DFT results

SCAN predicts that NiB in No. 141 has a density of states within about 0.2 eV of the Fermi level of 0.555 states/eV per atom and an energy relative to the Cmcm structure of 16.92 meV/atom.

HSE03 predicts that Ni5Nb in No. 65 (remark: doubtful: the average over energy may be far from the value at the Fermi level itself, and can even change the other way) has a density of states within about 0.2 eV of the Fermi level of 0.523 states/eV per atom.

r2SCAN predicts that Mn2CuMoO6 in R3 has a density of states within about 0.2 eV of the Fermi level of 0.350 states/eV per atom, a spin polarisation near the Fermi level of 100 % and a largest spin moment on one atom of 4.085 μB.

OFR2 predicts that GaTaHfC in No. 164 (+0.5% equibiaxial strain in (11-20)) has a density of states within about 0.2 eV of the Fermi level of 0.290 states/eV per atom.

PBEsol gives Pd3Ca2Si in No. 166 (+2% equibiaxial strain in (11-20)) a density of states within about 0.2 eV of the Fermi level of 0.340 states/eV per atom, an energy relative to the unstrained cell of 9.145 meV/atom and a mean in-plane stress, positive in tension of 3.957 GPa.

PBEsol predicts that orthorhombic CoSe2 has a density of states within about 0.2 eV of the Fermi level of 0.833 states/eV per atom, a shear modulus (Hill average) of 62.35 GPa, a Young's modulus (Hill average) of 160.9 GPa, a Poisson's ratio (Hill average) of 0.291, a longitudinal speed of sound in a polycrystal of 5.379 km/s and a transverse speed of sound in a polycrystal of 2.922 km/s.

MS2 predicts that InYLiCa in No. 216 has a density of states within about 0.2 eV of the Fermi level of 0.610 states/eV per atom and a mean Fermi velocity of 3.835 10⁵ m/s.

MS-B86bl gives Mn5Si in No. 65 (remark: doubtful) a density of states within about 0.2 eV of the Fermi level of 0.942 states/eV per atom, a spin polarisation near the Fermi level of 7.44 % and a largest spin moment on one atom of 2.376 μB.

SOGGA gives GaAgZr2 in No. 123 a density of states within about 0.2 eV of the Fermi level of 0.809 states/eV per atom, a mean Fermi velocity of 3.910 10⁵ m/s, a shear modulus (Hill average) of 47.26 GPa, a Young's modulus (Hill average) of 125.4 GPa, an elastic constant C11 of 150.1 GPa and an elastic constant C12 of 99.50 GPa.

LDA predicts that VTe2 in P63mc has a density of states within about 0.2 eV of the Fermi level of 0.869 states/eV per atom, a largest spin moment on one atom of 0.000 μB and a spin polarisation near the Fermi level of 15.01 %.

AM05 predicts that Ga4Li5 in No. 164 has a density of states within about 0.2 eV of the Fermi level of 0.135 states/eV per atom.

AM05 predicts that Zr4GaO2S in P-6m2 has a density of states within about 0.2 eV of the Fermi level of 0.577 states/eV per atom.

Measurements on unstrained Au (Fm-3m) find a plasma energy of 9.1 eV (Drude plasma energy), a plasma energy of 9.06 eV (Drude fit to measured dielectric function) and a plasma energy of 9 eV (Drude, interband term separate). PBEsol predicts that Au in No. 225 (uniaxial strain ε = -3% along [001]) has a density of states within about 0.2 eV of the Fermi level of 0.284 states/eV per atom, a mean Fermi velocity of 13.42 10⁵ m/s, a Drude plasma energy (mean over directions) of 8.928 eV, a Drude plasma energy (in the basal plane) of 8.954 eV, a Drude plasma energy (along c) of 8.876 eV and a resistivity times mean free path, ρλ (mean over directions) of 8.376 10⁻¹⁶ Ω m².

LDA gives PNO2H6 in No. 12 a density of states within about 0.2 eV of the Fermi level of 0.486 states/eV per atom.

HSEsol gives ZnYSn2 in P4/mmm (on the lattice of MgYSn2) (remark: doubtful: the k-mesh, or the interpolation on it, may be too coarse) a density of states within about 0.2 eV of the Fermi level of 0.404 states/eV per atom and a mean Fermi velocity of 7.338 10⁵ m/s.

TM gives TlIrFeHf in No. 216 a density of states within about 0.2 eV of the Fermi level of 0.307 states/eV per atom and a mean Fermi velocity of 2.243 10⁵ m/s.

LDA gives α-SnO in P4/nmm (-3% uniaxial strain along [110]) a density of states within about 0.2 eV of the Fermi level of 0.085 states/eV per atom, an energy relative to the unstrained cell of 9.434 meV/atom and a uniaxial stress, positive in tension of -5.952 GPa.

PBEsol predicts that ordered Ge0.25Si0.75 in No. 148 has a density of states within about 0.2 eV of the Fermi level of 0.140 states/eV per atom.

r2SCAN predicts that AuAgZn8 in No. 10 has a density of states within about 0.2 eV of the Fermi level of 0.286 states/eV per atom.

MS0 gives Sc4As3Se in Cmmm (on the lattice of Sc4As3S) a density of states within about 0.2 eV of the Fermi level of 0.215 states/eV per atom.

r2SCAN predicts that InGa3P2Bi2 in No. 38 has a density of states within about 0.2 eV of the Fermi level of 0.038 states/eV per atom.

r2SCAN predicts that Sn2GePb5 in No. 6 has a density of states within about 0.2 eV of the Fermi level of 0.182 states/eV per atom, a shear modulus (Hill average) of 13.89 GPa, a Young's modulus (Hill average) of 36.70 GPa, a Poisson's ratio (Hill average) of 0.322, a longitudinal speed of sound in a polycrystal of 2.672 km/s and a transverse speed of sound in a polycrystal of 1.370 km/s.

r2SCAN gives GaRuSc in No. 63 a density of states within about 0.2 eV of the Fermi level of 0.307 states/eV per atom, a Drude plasma energy (mean over directions) of 2.134 eV and a resistivity times mean free path, ρλ (mean over directions) of 44.21 10⁻¹⁶ Ω m².

revTPSS gives GaCoRuHf in No. 216 a density of states within about 0.2 eV of the Fermi level of 0.116 states/eV per atom.

PBEsol predicts that BaIrZnIn in R3m has a density of states within about 0.2 eV of the Fermi level of 0.654 states/eV per atom, a mean Fermi velocity of 3.728 10⁵ m/s, a shear modulus (Hill average) of 19.00 GPa, a Young's modulus (Hill average) of 51.42 GPa, an elastic constant C11 of 103.0 GPa and an elastic constant C12 of 61.67 GPa.

HISS gives Ni6SiAs in No. 123 (remark: doubtful: the average over energy may be far from the value at the Fermi level itself, and can even change the other way) a density of states within about 0.2 eV of the Fermi level of 0.267 states/eV per atom.

LDA predicts that MoVZr in No. 74 has a density of states within about 0.2 eV of the Fermi level of 1.128 states/eV per atom.

PBEsol gives SrPdAg4 in P-6m2 (-2% biaxial strain in the (10-10) plane) a density of states within about 0.2 eV of the Fermi level of 0.283 states/eV per atom, an energy relative to the unstrained cell of 8.418 meV/atom and a mean in-plane stress, positive in tension of -3.324 GPa.

r2SCAN gives MoW2TaAs4 in No. 25 (constrained to the TaW2MoP4 lattice) a density of states within about 0.2 eV of the Fermi level of 0.437 states/eV per atom.

r2SCAN gives ZrScBa2O6 in No. 12 (constrained to the Ba2YZrO6 lattice) a density of states within about 0.2 eV of the Fermi level of 0.688 states/eV per atom.

PBEsol gives L12 PtAu3 in Pm-3m a density of states within about 0.2 eV of the Fermi level of 0.487 states/eV per atom, a mean Fermi velocity of 6.792 10⁵ m/s, a Drude plasma energy (mean over directions) of 6.930 eV and a resistivity times mean free path, ρλ (mean over directions) of 9.494 10⁻¹⁶ Ω m².

HSE06 gives ordered Hf0.75Zr0.25C in No. 221 a density of states within about 0.2 eV of the Fermi level of 0.061 states/eV per atom.